Calculations on C14H8O2 (space group P21/c) (at 1 GPa) with r2SCAN0 yield a theoretical smallest direct gap of 4.273 eV.
With PET-MAD-S 1.6 (machine-learned potential), we obtain for Pd2InSn (space group Pmmm) (remark: without LO-TO splitting) a top optical phonon of 181 cm-1.
Calculations on C10H6As4Se4 (space group Fmmm, orthorhombic) with rVV10 yield an energy of formation of 0.31 eV/atom.
With v2-sregTM, we obtain for CoNiW2P4 (space group P-3m1) (at 3 GPa) a theoretical band gap of 0.00 eV.
Calculations on CuGaTi2S6 (space group R3) with WC yield a theoretical smallest direct gap of 0.389 eV.
With r²SCAN, we obtain for Ge5SSe2Te2 (space group R-3m, rhombohedral) (at 4 GPa) a change in volume of -5.799 %.
Calculations on Pd6NbTa (space group P21/m, monoclinic) (at 8 GPa) with GGA-PBEsol yield a density of states within about 0.4 eV of the Fermi level of 0.537 states/eV per atom.
With GGA-PBEsol, we obtain for NiK4P2 (space group R-3m, rhombohedral) (on the lattice of K4PtP2) a net moment of 0.28 μB/atom.